First-principles data

formula, case, functional, remark, result
"1,3-cyclohexadiene dissociation (C6H8* → cyclo-CH2CHCHCHCHCH* + H*) on Rh(100)", "chd: 1,3-cyclohexadiene", r2SCAN+rVV10//rev-vdW-DF2, the same calculation in rev-vdW-DF2 missed its lab check, activation barrier from the adsorbed reactant 0.16 eV; energy of the transition state relative to the gas-phase reactant -2.96 eV
formation of (CH3)3CNH* and H* from (CH3)3CNH2* on the Mo(110) slab with Cp preadsorbed at a surface density of 2.3 nm⁻², 1.75 nm² cell, rev-vdW-DF2, this method missed its lab check on clean surfaces' barriers, activation barrier from the adsorbed reactant 0.72 eV
"loss of one H atom from adsorbed CH2C(CH)CH2 to the Al/Ru-terminated RuAl(110) surface, leaving CH2C(CH)CH* and H*", -, RPBE//rev-vdW-DF2, -, activation barrier from the adsorbed reactant 0.67 eV
reaction Ir(C2H4)2(acac)* → Ir(CH3C(O)CC(CH3)O)(C2H4)2* + H* on Ir(111) precovered with 6.2 CH3 per nm², "1.61 nm² cell, acac: acetylacetonate", rev-vdW-DF2, this method missed its lab check on clean surfaces' barriers, activation barrier from the adsorbed reactant 1.35 eV; energy of the transition state relative to the gas-phase reactant 0.63 eV